Calculated properties

Ag3Ga3In(0001) slab (P63/mmc), t_film = 9.5 Å by r2SCAN meta-GGA (remark: doubtful) -> near-Fermi-level density of states (DOS, window half-width ≈ 0.2 eV) 0.332 states/eV per atom
I2RbTl (R3m), substitutional Hg on the Tl site (Hg_{Tl}), site fraction 1/7 by optB86b-vdW (remark: doubtful: it includes the strain energy of another functional's geometry) -> energy of substitution 1.61 eV
In3AlAs2Sb2 (R3m), Ga substituting for In (next to 1 As and 3 Sb), 1 in 12 by GGA-PBEsol -> energy of substitution -0.26 eV
ordered ZrSe1.5Te0.5 (Cc), sheet, 2 layers thick by HSE06+D3 -> ionisation energy 5.66 eV
HfTa2Te6 (C2/m), sheet, number of layers: 1 by HSE06+D3(BJ) -> electron work function 4.71 eV
CaS2Y (P63/mmc), substitutional Zr on the Ca site (Zr_{Ca}), site fraction 1/8 by r2SCAN meta-GGA (remark: doubtful: the average over energy may be far from the value at the Fermi level itself, and can even change the other way) -> near-Fermi-level density of states (DOS, window half-width ≈ 0.4 eV) 0.351 states/eV per atom
AuPd2Zr2(001) slab (Cmcm), t_film = 4.9 Å by GGA-PBEsol -> surface energy γ 1.57 J/m²
Co2FeGe (Pm-3m) by PBEsol+DMFT -> maximum long-time d-shell magnetic moment in the paramagnetic phase 2.656 μ_B, largest equal-time local magnetic moment of any d shell 2.842 μ_B